{"formula": "ordered Mg0.5Zn0.5Se", "sg": "P-4m2, tetragonal", "case": "C-on-Se substitution, ordered alloy", "xc": "DD-RSH-CAM", "remark": "this charge state isn't settled", "nearest-neighbour C–Se distance, charge state +4 [Å]": 1.81, "magnitude of the C displacement from its lattice site for defect charge +4 [Å]": 2.50, "nearest-neighbour C–Se distance, charge state +3 [Å]": 1.92, "magnitude of the C displacement from its lattice site for defect charge +3 [Å]": 2.40, "nearest-neighbour C–Se distance, charge state +2 [Å]": 1.86, "magnitude of the C displacement from its lattice site for defect charge +2 [Å]": 1.42}
{"formula": "MgZn7Se8", "sg": "F-43m", "case": "C on Mg's site, an ordered alloy", "xc": "DFT-r2SCAN", "nearest-neighbour C–Se distance, charge state +2 [Å]": 2.05, "magnitude of the C displacement from its lattice site for defect charge +2 [Å]": 0.00, "nearest-neighbour C–Se distance, charge state +1 [Å]": 1.98, "magnitude of the C displacement from its lattice site for defect charge +1 [Å]": 0.48, "nearest-neighbour C–Se distance, charge state 0 [Å]": 2.23, "magnitude of the C displacement from its lattice site for defect charge 0 [Å]": 0.01}